Computed values

Crystal  Symmetry  System  Method  Remark  Result
InAl5As5Sb  Pm  Si substituting for As (site 2 of 5), 1 in 20  PBEsol+D3(BJ)  doubtful: it includes the strain energy of another functional's geometry  substitution energy E_sub 1.64 eV
(001) Al₂CoHf surface  No. 63  d_slab = 9.9 Å  r2SCAN  -  average DOS within approximately ±0.2 eV of the Fermi level 0.422 states/eV per atom